First-principles data

When a neutral Bi-on-Se antisite (6-fold site) in BiSb3Se2Te4 (Cm) (30-atom cell, from the pure elements) is calculated with SevenNet-0+D3(BJ) (machine-learned potential), the E_f is 0.94 eV.
When a neutral silicon monovacancy (site 7 of 8) in monoclinic ordered Si0.5Ge0.5 (P21) (32-atom cell, Ge-rich) is calculated with PBE (remark: doubtful), the E_f is 2.61 eV.
We ran r2SCAN on a neutral In-on-Sc antisite (site 3 of 3) in Sc2InN3 (P-3m1) (48-atom cell, from the pure elements) and found that its E_f is 4.60 eV.
We ran PBE+D3(BJ) on neutral tellurium on the antimony site (site 2 of 3) in monoclinic BiSb3Te6 (Cm) (30-atom cell, from the pure elements) and found that its E_f is 0.75 eV.
We ran SevenNet-0+D3(BJ) (machine-learned potential) on neutral hydrogen at an interstitial site in alpha-quartz germania (P3221) (27-atom cell, Ge-rich) and found that its E_f is 0.37 eV.
We ran r2SCAN+D3(BJ)-ATM on a neutral O interstitial in ZnSnAsP (Cc) (32-atom cell, from the pure elements) (remark: doubtful: it includes the strain energy of another functional's geometry) and found that its E_f is -1.50 eV.
When a neutral Zn vacancy (site 3 of 3) in Zn3TeO6 (R3) (40-atom cell, from the pure elements) is calculated with r2SCAN+D3(BJ)-ATM, the E_f is 6.18 eV.
We ran PET-OMat-S (machine-learned potential) on a neutral S-on-Se antisite (site 1 of 3) in a sheet of Sb4SSe5 (20-atom cell, from the pure elements) and found that its E_f is 0.02 eV.